compound  space group  system  theory  minimum optical phonon frequency ω_min at the Γ point (imaginary modes negative) [1/cm]
paraguanajuatite (bismuth triselenide)  -  biaxially strained by +3% in the (0001) plane  PET-OMat-S+D3(BJ) (machine-learned potential)  40.71
ordered Zn₀.₅Cd₀.₅Te  #115  -  r²SCAN  45.74